{"compound": "ordered KCl0.5Br0.5", "space_group": "R-3m", "system": "-0.8% biaxial strain in the (0001) plane", "method": "DFT-PBE", "volume [Å^3/atom]": 34.6}
{"compound": "cubic BiLi3", "method": "MACE-MPA-0 (machine-learned potential)", "volume [Å^3/atom]": 19.0}